First-principles data

According to r2SCAN on r2SCAN+rVV10 geometries, a Si atom (in H8NSi3; bonded to 3 H and N; Si-N 1.80 Å) of reacted trisilylamine (split into H8NSi3 (on O and Zn) and H (on Ga)) on bare amorphous InGaZnO4 (coverage 0.86 per nm²) (remark: one small patch, and a learned potential made the glass; other products may be lower) has a Bader charge of Si (ground state) of 2.69 e, a Bader charge of Si (with the core hole, counting its charge) of 1.95 e and an adsorbate's gain of Bader electrons with the core hole (which overstates the charge transfer) of 0.15.
At the r2SCAN on r2SCAN+rVV10 geometries level, a surface Si atom (bonded to H and 3 N; 0.2 Å below the adsorbate-free surface's top heavy atom; one of 2 alike) beside reacted SiH4 (split into SiH3 (on N and Si) and H (on Si)) on pristine (0001) facet of β-phase Si<sub>3</sub>N<sub>4</sub> (coverage 0.67 × 10¹⁴ cm⁻²) (remark: the surface is metastable, as it has a lower form; other products may be lower) shows a Bader charge of Si (ground state) of 2.96 e, a Bader charge of Si (with the core hole, counting its charge) of 2.70 e and a range of the initial-state Si 2p3/2 shifts over the like atoms (highest less lowest) of 0.09 eV.
At the DFT-r2SCAN level, As<sub>Si</sub>–H<sub>i</sub> in α-quartz SiO<sub>2</sub> (in the q = 0 charge state) shows a Bader charge of Si (one atom 3.3 Å from the defect's centre) of 3.22 e, a Bader charge of O (one atom 3.4 Å from the defect's centre) of -1.61 e, a Bader charge of O (one atom 3.5 Å from the defect's centre) of -1.61 e, a Bader charge of O (one atom 3.7 Å from the defect's centre) of -1.62 e, a Bader charge of O (one atom 3.8 Å from the defect's centre) of -1.62 e and a Bader charge of O (one atom 4.2 Å from the defect's centre) of -1.62 e.
At the r2SCAN on r2SCAN+rVV10 geometries level, a surface Si atom (bonded to 3 Si, and to Al of the adsorbate; 0.4 Å below the adsorbate-free surface's top heavy atom) beside intact adsorbed AlCl3 on clean Si(100)-p(2×2) with buckled dimers (coverage 0.85 × 10¹⁴ cm⁻²) shows a Bader charge of Si (ground state) of -0.47 e and a Bader charge of Si (with the core hole, counting its charge) of -1.59 e.
At the r2SCAN on r2SCAN+rVV10 geometries level, a surface Si atom (bonded to 3 Co, and to N of the adsorbate; 0.2 Å above the adsorbate-free surface's top heavy atom) beside intact adsorbed Co(CO)3(NO) on CoSi<sub>2</sub>(111) (bare, Si-Co-Si termination) (coverage 0.91 × 10¹⁴ cm⁻²) (remark: at best metastable, as a reacted form is lower) shows a Bader charge of Si (ground state) of 0.99 e and a Bader charge of Si (with the core hole, counting its charge) of 0.25 e.
According to DFT-r2SCAN, N<sub>C</sub>–Va<sub>C</sub> in 4H-SiC (4H polytype, charge +1, on the C site with 4 Si at 1.89 Å and the C site with 4 Si at 1.88 to 1.90 Å, atom: Si with 2 C at 1.86 to 1.97 Å and 1 N at 1.90 Å, 1.8 Å from the defect) has a Bader charge of Si (ground state) of 1.86 e and a change in the Bader charge of Si (from the perfect crystal) of -0.88 e.
At the r2SCAN on r2SCAN+rVV10 geometries level, a surface Si atom (bonded to 4 Ni and Si, and to C of the adsorbate; 0.1 Å above the adsorbate-free surface's top heavy atom) beside intact adsorbed MgCp2 on pristine NiSi(010) in the Pnma setting with b as the smallest lattice parameter (coverage 0.89 × 10¹⁴ cm⁻²) (remark: the thin slab distorts; the surface is metastable, as it has a lower form; partly dissociated, with a bond stretched by over 18%; at best metastable, as a reacted form is lower) shows a Bader charge of Si (ground state) of 0.81 e and a Bader charge of Si (with the core hole, counting its charge) of -0.04 e.
At the DFT-r2SCAN level, Sn on Ge's site next to a vacancy of Si in zinc-blende SiGe (F-43m) (an ordered alloy, charge -2) (remark: leaves out electrons in basins with no nucleus) shows a Bader charge of Si (mean over 3 atoms 2.8 Å from the defect's centre) of 0.18 e, a Bader charge of Ge (mean over 3 atoms 2.8 Å from the defect's centre) of -0.28 e, a Bader charge of Si (mean over 3 atoms 4.1 Å from the defect's centre) of 0.33 e, a Bader charge of Ge (mean over 2 atoms 4.7 Å from the defect's centre) of -0.31 e, a Bader charge of Ge (one atom 4.8 Å from the defect's centre) of -0.31 e and a Bader charge of Si (mean over 2 atoms 4.8 Å from the defect's centre) of 0.32 e.
At the DFT-r2SCAN level, F on O's site in Si2N2O (Cmc21) (charge -1, atom: Si with 1 F at 1.77 Å, 3 N at 1.79 to 1.94 Å and 1 Si at 2.46 Å, 1.2 Å from the defect) shows a Bader charge of Si (ground state) of 2.54 e and a change in the Bader charge of Si (from the perfect crystal) of -0.59 e.
At the r2SCAN on r2SCAN+rVV10 geometries level, a Si atom (in SiH3; bonded to 3 H, and to 2 Ni of the surface) of reacted SiH3Cl (split into SiH3 (on Ni) and Cl (on Al and Ni)) on bare, unpassivated (110) NiAl (coverage 1.08 × 10¹⁴ cm⁻²) (remark: other products may be lower) shows a Bader charge of Si (ground state) of 1.68 e, a Bader charge of Si (with the core hole, counting its charge) of 0.62 e and an adsorbate's gain of Bader electrons with the core hole (which overstates the charge transfer) of 1.13.
At the r2SCAN on r2SCAN+rVV10 geometries level, a Si atom (in C3H9Si; bonded to 3 C, and to N of the surface) of reacted SiMe3Cl (split into C3H9Si (on N and Ti) and Cl (on Ti)) on bare TiN(100) (coverage 0.86 per nm²) (remark: other products may be lower) shows a Bader charge of Si (ground state) of 2.83 e, a Bader charge of Si (with the core hole, counting its charge) of 2.08 e and an adsorbate's gain of Bader electrons with the core hole (which overstates the charge transfer) of 0.65.
According to r2SCAN on r2SCAN+rVV10 geometries, a Si atom (bonded to 3 C and Cl) of intact adsorbed SiMe3Cl on bare W(110) (coverage 0.88 per nm²) (remark: at best metastable, as a reacted form is lower; a charge-transfer final state, so the main line may lie higher) has a Bader charge of Si (with the core hole, counting its charge) of 1.79 e and an adsorbate's gain of Bader electrons with the core hole (which overstates the charge transfer) of 0.55.
According to r2SCAN on r2SCAN+rVV10 geometries, a Si atom (in I3Si; bonded to 3 I, and to O of the surface) of reacted SiI4 (split into I3Si (on Al and O) and I (on Al)) on bare α-Al<sub>2</sub>O<sub>3</sub> (0001) substrate (coverage 0.73 × 10¹⁴ cm⁻²) (remark: other products may be lower) has a Bader charge of Si (ground state) of 2.30 e, a Bader charge of Si (with the core hole, counting its charge) of 1.31 e and an adsorbate's gain of Bader electrons with the core hole (which overstates the charge transfer) of 0.32.
At the DFT-r2SCAN level, a Si atom (bonded to 4 O at 1.63 to 1.64 Å; 5.4 Å into the amorphous SiO2 from the electrode's outer plane) in a stack of amorphous SiO2 between Ru(0001) electrodes with 1.1 more O per nm² (remark: one small model of the interface) shows a Bader charge of Si (ground state) of 3.36 e and a gain of electrons on the atom with a core hole (in the bands within about 1 eV of the Fermi level) of 0.04.
According to r2SCAN on r2SCAN+rVV10 geometries, a Si atom (bonded to 3 O and C) of gaseous trimethoxy(propyl)silane (Si(nPr)(OMe)3) (single molecule in vacuum) has a Bader charge of Si (ground state) of 3.10 e and a Bader charge of Si (with the core hole, counting its charge) of 2.93 e.
At the DFT-r2SCAN level, a vacancy of Hf next to interstitial H in HfSiO4 (I41/amd) (charge -3, atom: Si with 4 O at 1.58 to 1.66 Å, 2.8 Å from the defect) shows a Bader charge of Si (ground state) of 3.19 e and a change in the Bader charge of Si (from the perfect crystal) of 0.00 e.